HSE06+D3(BJ) run on 4Hb-TaS2, tantalum-site tellurium (Te_Ta) (site 1 of 2), 25% Te finished: electronic density of states near the Fermi level (within about 0.4 eV) = 0.376 states/eV per atom
r2SCAN run on SiO2 in P1, silicon-site magnesium (Mg_Si) (site 2 of 4), 1 in 8 finished: onset of the high-absorption region (α ≥ 10/μm) = 8.308 eV, reflectance (589 nm) = 2.841 %, refractive index at a wavelength of 589 nm = 1.313, extinction coefficient at 589 nm = 0.236, refractive index at a wavelength of 193 nm = 1.503, extinction coefficient at 193 nm = 0.016
HSE06 run on Ni3Cu2Ge2 in R-3m finished: electronic density of states near the Fermi level (within about 0.2 eV) = 0.314 states/eV per atom
optB88-vdW run on InLa3O in R-3m, indium-site thallium (Tl_In), 1 in 7 (remark: doubtful: it includes the strain energy of another functional's geometry) finished: substitution energy E_sub = 0.3 eV
r2SCAN run on Pt2Hf in I4/mmm finished: electronic density of states near the Fermi level (within about 0.2 eV) = 0.500 states/eV per atom, mean Fermi speed = 4.587 10⁵ m/s
PBEsol+DMFT run on NiFe3 in P2/m, iron-site cobalt (Co_Fe) (8-fold site), 16.7% Co finished: largest persistent d-electron local moment in the paramagnet = 2.199 Bohr magnetons, largest instantaneous d-electron local moment = 2.567 Bohr magnetons
r2SCAN run on MnFe5Ni in R3m, Co substituting for Fe (site 4 of 5), 20% Co finished: lattice constant a = 2.583 Å, unit-cell edge length c = 43.48 Å, ⟨d⟩ from the doped site to its 12 NNs = 2.542 Å, relative change in mean atomic volume = 0.222 %
rVV10 run on Mo4TaS10 in Cm finished: atomic volume = 19 Å³ per atom
TASK run on TlHgCl (100) surface in P4/nmm, 10.9 Å film finished: ionization potential (IP) = 5.2 eV
AM05 run on Ta3MoC2 in P3m1, neutral Ta vacancy (site 1 of 3), 24-atom cell finished: electronic density of states near the Fermi level (within about 0.4 eV) = 0.427 states/eV per atom
EAM (force field) run on Mo2WTa2 in Fmm2 (remark: without LO-TO splitting) finished: highest optical phonon frequency at Γ = 234 cm-1
SevenNet-l3i5 (machine-learned potential) run on TaWIr6 in P-6m2, neutral H interstitial, 24-atom cell, from the pure elements finished: defect formation enthalpy ΔH_f = 1.3 eV
r²SCAN-L run on Nb2RuPd5 in Pbam, neutral Pd vacancy (site 2 of 3), 32-atom cell finished: electronic density of states near the Fermi level (within about 0.4 eV) = 0.660 states/eV per atom
PBEsol run on Mo5Ta4Ti in P4/mmm finished: bulk modulus B = 232 GPa
HSE06 run on SnBi2FeO6 (010) surface in P21/c, 6.0 Å film finished: largest local magnetic moment (spin contribution) = 3.501 Bohr magnetons
TM run on AcMoGeO6 in P312, neutral Mo interstitial, 27-atom cell, from the pure elements (remark: doubtful: it includes the strain energy of another functional's geometry) finished: defect formation enthalpy ΔH_f = 3.2 eV